Simulation summary

formula & system & theory & remark & q_Bader(TS) summed over the atoms from the gas [e] & combined Bader charge of the atoms originally in the gas phase, with the products still adsorbed [e] \\
\hline
a-SiO₂ with 2.1 OSiMe3/nm² and 2.1 OH/nm² & etch step (*O)3Si(OH) + H2O(g) → (*O)2Si(OH)2 + *OH (H2O breaking the Si-O back bond), at the Si that starts bonded to O at 1.60, O at 1.61, O at 1.62 and O at 1.65 Å, whose 1.65 Å bond breaks, 1.45 nm² cell & r²SCAN+rVV10 & one patch of a glass that a learned potential made; one site of one small amorphous model; charges from the smooth valence density & -0.04 & -0.14 \\